Simulation summary

Crystal; Case; Theory; Remark; net Bader charge of the magnesium atom in the ground state [e]; Bader charge on Mg in the core-hole state, including the charge of the hole [e]; Spread of the Mg 2p3/2 initial-state shifts across like atoms (highest minus lowest) [eV]
MgO(111) (hydroxylated, bridging OH: 13.1 nm⁻²); "surface Mg atom (bonded to 5 O; 1.1 Å below the adsorbate-free surface's top heavy atom; one of 2 alike) beside intact adsorbed SiCl4, adsorbed at an areal density of 1.09/nm²"; r²SCAN on r²SCAN+rVV10 geometries; a bond of the surface opens; 1.66; 2.29; 0.05